Simulation summary

Compound & Symmetry & Case & Functional & Remark & Result \\
\hline
SiH3Cl* → SiH3* + Cl* step on Co/Si-terminated CoSi(100) carrying 2.6 preadsorbed acetylacetonate (acac) ligands per nm² & - & 1.56 nm² cell, acac: acetylacetonate & harmonic transition-state theory on optB88-vdW//rev-vdW-DF2 & the same calculation in rev-vdW-DF2 missed its lab check on clean surfaces' barriers; the barrier may be too high, as the path starts above the reactants' lowest state & log10(kf/s⁻¹) at 200 °C 5.7; log10(kf/s⁻¹) at 300 °C 6.9; log10(kf/s⁻¹) at 400 °C 7.8; log10 kb (s⁻¹ per site, unit coverages) at 300 °C 7.3; log10 of the reactive sticking coefficient at 300 °C, neglecting site blocking by the layer -5.1 \\
zinc-blende aluminium arsenide & - & vacancy on the As sublattice, total magnetic moment 0 μB for q = +1 and 1 μB for q = 0 & HISS & one charge is never the lowest (negative U); the carrier changes its orbital on the way; from an extrapolated curve; such barriers missed their lab check, and real ones can be far lower & classical electron capture barrier at charge +1 from the configuration coordinate diagram 0.01 eV; classical activation energy for hole capture at charge 0, from the CC diagram 0.53 eV \\
Co atom inserted into amorphous SnO2 & - & defect charge +2, ensemble average over cells & DFT (r2SCAN) & a learned potential made the glass & Co Bader charge, initial configuration of migration 1.39 e; net magnetic moment (spin) before the hop 3 μB; Co nearest-neighbor distance before migration 1.93 Å; lattice strain energy of the amorphous network before the migration jump 2.18 eV \\
gas-phase abstraction Sc(Me-amd)3 + H → Sc(CH3NC(CH2)NCH3)(Me-amd)2 + H2 & - & Me-amd: N,N'-dimethylacetamidinate & ωB97M-V//ωB97X-D3(BJ) & this method missed its lab check on transition metals' reaction enthalpies & molar reaction enthalpy ΔrH at T = 298 K -25.8 kJ/mol; molar Gibbs energy change on reaction at 100 °C and a pressure of 1 bar -39.1 kJ/mol; molar Gibbs energy change on reaction at 200 °C and a pressure of 1 bar -43.1 kJ/mol; molar Gibbs energy change on reaction at 300 °C and a pressure of 1 bar -47.4 kJ/mol; molar Gibbs energy change on reaction at 400 °C and a pressure of 1 bar -51.8 kJ/mol \\
substitutional Ir at the Si site 1.4 Å below the Si-terminated (011) surface of MnP-type RhSi & - & cell edges b₀ < a₀ < c₀ & rev-vdW-DF2 & this method missed its lab check on pure metals & formation energy of substitutional Ir on the Si site (referenced to the elemental solids) 3.13 eV; segregation energy relative to the equivalent site 4.2 Å below the surface (negative if this site is favored) -0.59 eV \\
bare Ir(111) & - & C atom (in C7H9Ru; bonded to 3 C and Ru) of the adsorbed product of the step Ru(EtCp)2 → Ru(EtCp)* + EtCp*, coverage 0.98 per nm² & PBEsol ΔSCF on r²SCAN+rVV10 geometries & its lab check passed, but had no case like this; the product may have lower forms & C 1s BE (vs. EF, one-point calibration to experiment) 284.58 eV \\
the gas-phase ligand exchange TaH(CH3)3Cl + SiH4 → TaH2(CH3)3 + SiH3Cl & - & - & transition-state theory with Eckart tunneling on ωB97M-V//ωB97X-D3(BJ) & not checked against measurements & log10 of the reaction efficiency k/k_coll at 100 °C in the high-pressure limit -16.8; log10 of the reaction efficiency k/k_coll at 200 °C in the high-pressure limit -14.2; log10 of the reaction efficiency k/k_coll at 300 °C in the high-pressure limit -12.5; log10 of the reaction efficiency k/k_coll at 400 °C in the high-pressure limit -11.3 \\
Si at the fcc Al Σ5 (210)[001] symmetric tilt GB & - & 1 solute atom per 0.89 nm² & RPBE & the same calculation in r2SCAN missed its lab check & impurity segregation energy from substitutional solution in bulk aluminum, energetically most favourable site (negative if bound) -0.26 eV \\
monoclinic HfO2(001) bearing 7.6 bridging OH per nm² (hydroxylated) & - & reaction O-H* + O-Ti(OiPr)3* → (O)2Ti(OiPr)2* + iPrOH (later ligand exchange; following O-H* + Ti(OiPr)4 → O-Ti(OiPr)3* + iPrOH; the grafted Ti is bonded to two O and one OH of the surface), calculated in a cell of 1.06 square nanometers & transition-state theory on RPBE//r²SCAN+rVV10 & r2SCAN+rVV10 missed its lab check on barriers & base-10 logarithm of the rate constant in s⁻¹ for crossing the activation barrier at 100 °C 1.6; base-10 logarithm of the rate constant in s⁻¹ for crossing the activation barrier at 200 °C 4.0; base-10 logarithm of the rate constant in s⁻¹ for crossing the activation barrier at 300 °C 5.6; base-10 logarithm of the rate constant in s⁻¹ for crossing the activation barrier at 400 °C 6.7 \\
reaction Rh(cod)(Cp)* → Rh(cyclo[CH2CH2CHCHCH2CHCHCH])(Cp)* + H* on Rh(111) precovered with 7.6 O per nm² & - & 1.57 nm² cell, cod: 1,5-cyclooctadiene & harmonic transition-state theory on rev-vdW-DF2 & this method missed its lab check on clean surfaces' barriers; the layer rearranges into a higher form than its reference, and a lower one may exist; the layer has a lower arrangement that the search missed; the search may have missed a lower arrangement of the layer; may be too fast, as any rise to the separated fragments isn't counted & log10(kf/s⁻¹) at 200 °C 5.8; log10(kf/s⁻¹) at 300 °C 7.2; log10(kf/s⁻¹) at 400 °C 8.2 \\
indium(III) phosphide (InP) & F-43m & V_In at the In core of the 30° Shockley partial dislocation, Burgers vector 1/6⟨112⟩, line along ⟨110⟩, glide plane (111), core structure: glide set, with its core atoms paired along the line, one defect per 16.7 Å of line & DFT (r2SCAN) & not checked against measurements; a neighbour fills the vacancy at the core or in the bulk & bulk defect level (+3/+1) above Ev 0.07 eV; bulk defect level (+1/-3) above Ev 0.80 eV \\
the reaction SiH2I2* → SiHI2* + H* on Si-terminated Mo3Si(110) precovered with 3.7 PF3 per nm² & - & 1.35 nm² cell & r²SCAN+rVV10//rev-vdW-DF2 & the same calculation in rev-vdW-DF2 missed its lab check on clean surfaces' barriers; the layer rearranges into a higher form than its reference, and a lower one may exist; the saddle is mainly another motion than the bond's breaking & activation energy from the adsorbed reactant 0.01 eV; apparent activation barrier, referenced to the gas-phase reactant -0.96 eV; change in transition-state energy from the clean surface, with both energies relative to the gas 0.86 eV \\
polar orthorhombic (Pca21) ZrO2 with Sr on 6.25% of the cation sites and compensating vacancies on 3.12% of the O sites & - & epitaxial constraint: polar phase (111), biaxial strain 0%, orientation of lowest energy for this phase, 1 SQS, Zr30Sr2O62 & HSE06 on r²SCAN+rVV10 geometries & not checked against measurements & relative energy (polar Pca2_1 film = 0) 0.0 meV per formula unit \\
hydroxylated bixbyite Y2O3(111) with 3.1 bridging OH/nm² & - & reaction O-H* + Y(MeCp)3 → O-Y(MeCp)2* + MeCpH (first ligand exchange), cell cross-section 1.94 nm² parallel to the surface & RPBE//r²SCAN+rVV10 & r2SCAN+rVV10 missed its lab check on barriers; a higher saddle may lie on the way; the path ends above the lowest product, and the step's own rise may be far lower & overall kinetic barrier for reaction and desorption (largest cumulative climb between any state and a later one) 1.43 eV \\
Ga7AlAs8 & F-43m & Si substitutional on Al, atomically ordered alloy, growth limit most favourable to defect formation, silicon and aluminum chemical potentials of -0.16 and -1.16 eV, respectively, measured from the elements & r²SCAN with HSE06 band edges + a hydrogenic model with r²SCAN's band mass & not checked against measurements & defect formation energy of the 0 charge state for EF at the valence band edge 1.06 eV \\
SiH3-H Si-H oxidation by H2O2 with NH3, aqueous & - & 3 additional explicit water molecules, 1 M preassociated etchant, stepwise oxidation & B3LYP-D4/C-PCM & this method missed its lab check & free-energy increase ΔG at 25 °C between the two states identified by ωB97M-V as setting the barrier 107.1 kJ/mol \\
α-Al2O3 & R-3c & C on O's site next to F on O's site, charge +1, spin 1, about C1 symmetry, nucleus: F with 2 Al at 1.87 to 1.97 Å, part of the defect, 2.74 Å from the atom with the most spin & DD-PBE0 on HSE06 geometries & the ground state is unsure & isotropic ¹⁹F hyperfine coupling constant 1.37 MHz; anisotropic hf coupling A_aniso of ¹⁹F (A∥ = A_iso + 2A_aniso) 5.33 MHz; ∫(ρ↑ − ρ↓) dV over the atom's Voronoi cell 0.002 electrons \\
wurtzite gallium(III) nitride & - & Mn substitutional on Ga complexed with a Cd substitutional on Ga, charge -1, spin 2, about Cs symmetry, nucleus: Ga with 4 N at 1.91 to 1.95 Å, 3.21 Å from the atom with the most spin, mean of 2 alike & r²SCAN on HSE06 geometries & - & e²qQ/h for ⁶⁹Ga -11.2 MHz; ∫(ρ↑ − ρ↓) dV over the atom's Voronoi cell 0.008 electrons \\
diffusion of the pair of substitutional Cu and a vacancy on Al sites along the coincidence interface of Al3Sc(111) with Ti-terminated TiN(111) & - & periodic interface cell with 1:4 surface cells, 0° between the lattices, TiN strain -3.4% × -3.4% & DFT (r2SCAN) & this method missed its lab check; an idealized interface & migration energy barrier in the [10-1] direction 1.17 eV; migration energy barrier in the [-12-1] direction 1.17 eV; lowest-direction migration energy relative to bulk 0.02 eV; migration barrier in the easiest direction minus the bulk's, plus the segregation energy 0.47 eV \\
amorphous indium gallium zinc oxide with an atomic ratio of In:Ga:Zn = 10:1:1 & - & O atom (bonded to 4 In; 2.80 Å from the defect) at an O vacancy (charge 0; the missing O was bonded to 4 In; nearest metals In at 1.8 Å, In at 2.0 Å, In at 2.4 Å, In at 2.7 Å and In at 3.9 Å) & HSE06 on r²SCAN geometries & such values missed their lab check; a learned potential made the glass & ¹⁷O quadrupolar coupling constant C_Q -2.52 MHz \\
zincite (zinc(II) oxide) & - & Si substitutional on Zn complexed with a Cu substitutional on Zn, charge +2, spin 1/2, about C1 symmetry, nucleus: Zn with 4 O at 1.96 to 2.00 Å, 3.18 Å from the atom with the most spin & DD-PBE0 on HSE06 geometries & the isotropic part lacks core polarization & isotropic part of the zinc-67 hyperfine coupling 1.79 MHz; b(⁶⁷Zn) (hyperfine convention A∥ = a + 2b) 0.69 MHz \\
amorphous In-Ga oxide (In:Ga = 2:1) & - & 12 O atoms (those within 4 Å of the defect) at an O vacancy (charge 0; the missing O was bonded to 4 In; nearest metals In at 1.8 Å, In at 2.1 Å, In at 2.3 Å, In at 2.7 Å and Ga at 3.7 Å) & DFT (r2SCAN) & not checked against measurements; a learned potential made the glass & initial-state ⟨EB(defect) − EB(no defect)⟩ for the O 1s level of the same atoms -0.05 eV \\
extra F atom at an interstitial site near the amorphous Al2O3/amorphous InGaZn4O7 interface & - & amorphous Al2O3 layer, 5.3 Å away from interface 1, bonded to 2 aluminum atom(s) when the charge is +1 and 1 when it is -1 & DFT (r2SCAN) & one site in one model; shallow levels aren't counted; includes a wider rearrangement of the stack; its depth differs with its charge & equilibrium trap charge state with EF at Ev of a-InGaZn4O7 0.00 e; stable charge state at the CBM of amorphous InGaZn4O7 -1 e \\
decomposition of chemisorbed or physisorbed SiHOCH(CH3)2 to surface-bound SiOCH(CH3)2 and H on Si/Ti-terminated Ti5Si3(0001) & - & - & RPBE//rev-vdW-DF2 & not checked against measurements; the program warned about an electronic state & reaction energy with each species adsorbed separately -0.52 eV \\
NiSi & Pnma & O trapped at a vacancy of Ni, O next to 3 Si, including the vacancy's formation, O taken from H2O with release of H2, removed Ni referred to the pure element & r²SCAN+rVV10 on rescaled r²SCAN geometries & not checked against measurements & solution energy E_sol excluding zero-point energy 2.34 eV; solution energy including r2SCAN zero-point energy 2.12 eV \\
rock-salt lead(II) selenide & Fm-3m & interstitial Cl atom & DD-RSH-CAM & - & r_min(Cl–Pb), charge state q = -1 2.81 Å \\
amorphous In-Ga-O with In:Ga = 3:1 & - & 19 non-hydroxyl O atoms (those within 4 Å of the defect) at an O vacancy holding two H (charge +2; as one H on metal and a hydroxyl; the missing O was bonded to 3 In and 1 Ga; nearest metals In at 2.1 Å, Ga at 2.2 Å, In at 2.2 Å, In at 2.5 Å and In at 3.4 Å) & DFT (r2SCAN) & not checked against measurements; a learned potential made the glass; without the cell's charged background, about 0.2 eV higher per unit of positive charge & initial-state ⟨EB(defect) − EB(no defect)⟩ for the O 1s level of the same atoms 0.25 eV \\
OH⁻/N(CH3)4⁺ attack on the Si–O bond of Si(NH2)3–OSiH3 (SiON cluster model) in water & - & reactants plus 3 explicit H2O, preformed etchant complex conc. 1 M, associative mechanism & ωB97M-V/SMD//B3LYP-D4 & this method missed its lab check & G(reactant complex) − G(separated reactants) at 25 °C 19.9 kJ/mol; G(TS1) − G(separated reactants) for Si–O bond formation with H transfer at 25 °C 56.7 kJ/mol; G(adduct intermediate) − G(separated reactants) at 25 °C 20.9 kJ/mol; relative free energy of TS2 at 25 °C (Si-O cleavage, separated reactants taken as zero) 39.2 kJ/mol; ΔG of the product complex vs. separated reactants (25 °C) -9.3 kJ/mol \\
gas-phase protolysis Ni(EtCp)2 + HCOOH → Ni(EtCp)(HCOO) + EtCpH & - & EtCpH: 1-ethylcyclopentadiene & r²SCAN-D4//ωB97X-D3(BJ) & the same calculation in ωB97M-V missed its lab check on activation energies; the saddle lies below the separated products & activation enthalpy at 298 K relative to the separated reactants on the triplet surface 38.2 kJ/mol \\
hydroxylated (101) surface of α-cristobalite SiO2, 4.9 OH nm⁻², all single silanols & - & reaction O-W(NtBu)2(NMe2)* + O3 → O-W(NtBu)2(NMeCH2-OOOH)* (oxidant's insertion; following O-H* + W(NtBu)2(NMe2)2 → O-W(NtBu)2(NMe2)* + HNMe2; the grafted W is bonded to one O of the surface), cell cross-section 1.63 nm² parallel to the surface & rev-vdW-DF2//r²SCAN+rVV10 & not checked against measurements; a higher saddle may lie on the way; a lower path may exist; an electron probably moves on adsorption; one determinant describes ozone poorly; the surface has already gained unpaired spins & barrier height referenced to the adsorbed state 0.39 eV; energetic span of the reaction path (largest rise from any state to a later one) 0.39 eV \\
amorphous indium gallium zinc oxide with an atomic ratio of In:Ga:Zn = 3:2:1 & - & O atom (neighbours Ga at 1.81 Å (which has 4 O), In at 2.15 Å (6 O), In at 2.17 Å (4 O); 2.85 Å from the defect) at an O vacancy holding one H (charge -1; as H on metal; the missing O was bonded to 2 In, 1 Ga and 1 Zn; nearest metals Ga at 2.1 Å, In at 2.1 Å, Zn at 2.5 Å, In at 2.5 Å and In at 3.6 Å) & LAK on r²SCAN geometries & such values missed their lab check; a learned potential made the glass; metals trap two of the electrons, and in HSE06 such forms are almost never as stable as charge +1; includes a lasting rearrangement of the glass & ¹⁷O quadrupolar coupling constant C_Q 4.56 MHz; EFG asymmetry parameter η 0.33 \\
4H-carborundum & P63mc & interstitial F atom complexed with a vanadium substitutional on Si, 4H polytype, charge +1, spin 1/2, on the quasi-cubic site of Si, about C1 symmetry, nucleus: C with 4 Si at 1.96 to 1.98 Å and 1 V at 2.14 Å, 2.14 Å from the atom with the most spin & r²SCAN on HSE06 geometries & - & ∫(ρ↑ − ρ↓) dV over the atom's Voronoi cell 0.039 electrons \\